orthorhombic BaCa₅Mg₃Sr₃ [No. 35] by r2SCAN -> average distance d_avg from Ca to the 13 nearest atoms 3.923 Å